{"compound": "AuAsSe4", "space_group": "No. 2", "method": "rVV10", "V/N [Å^3/atom]": 29.2}
{"compound": "TiIrCoAl", "space_group": "No. 216", "method": "DFT-PBEsol", "lowest optical phonon frequency at Γ (imaginary shown as negative) [1/cm]": 187.5}
{"compound": "CuCl3", "space_group": "No. 12", "method": "EV93", "maximum atom-resolved spin moment [μ_B]": 0.728}
{"compound": "Ga2SSe2", "space_group": "No. 109", "method": "DFT-PBEsol", "hole effective mass (harmonic mean over directions) [m_e]": 0.382, "isotropic shear modulus μ (Hill approximation) [GPa]": 11.19, "E_VRH [GPa]": 29.53, "elastic constant C11 [GPa]": 72.66, "elastic constant C12 [GPa]": 13.57}
{"compound": "CaPdAlSi2", "space_group": "I-4m2", "system": "+1.2% biaxial strain in the (100) plane", "method": "r2SCAN+SOC", "calculated E_g [eV]": 0.00}
{"compound": "BaMgHg2Al2", "space_group": "P-3m1", "method": "r2SCAN-L", "formation enthalpy [eV/atom]": -0.22}
{"compound": "YLuO3", "space_group": "R32", "method": "DFT-PBEsol", "formation enthalpy [eV/atom]": -3.59}
{"compound": "CaZrSb2", "space_group": "Cm", "method": "DFT (LDA)", "average DOS within approximately ±0.4 eV of the Fermi level [states/eV per atom]": 0.366}